DFT results

crystal  space group  system  theory  result
Sc6SnSb2Se3  C2/m  121Sb Mössbauer parameters  DFT (r2SCAN)  isomer shift against InSb (Sb) 1.48 mm/s; quadrupole coupling (Sb) 0.24 mm/s; field gradient Vzz (Sb) -0.54 ×10²¹ V/m²; field gradient's asymmetry (Sb) 0.66
Sc10In3Sb3  P-62m  121Sb Mössbauer spectrum  DFT (r2SCAN)  isomer shift against InSb (Sb) 1.60 mm/s; quadrupole coupling (Sb) -4.28 mm/s; field gradient Vzz (Sb) 9.77 ×10²¹ V/m²; field gradient's asymmetry (Sb) 0.02
TaV4Sb4  I4/m  121Sb Mössbauer parameters  DFT (r2SCAN)  isomer shift against InSb (Sb) 0.33 mm/s
Na2AuSb  Cmcm  121Sb Mössbauer parameters  r2SCAN+rVV10  isomer shift against InSb (Sb) 0.83 mm/s; quadrupole coupling (Sb) 5.95 mm/s; field gradient Vzz (Sb) -13.6 ×10²¹ V/m²; field gradient's asymmetry (Sb) 0.30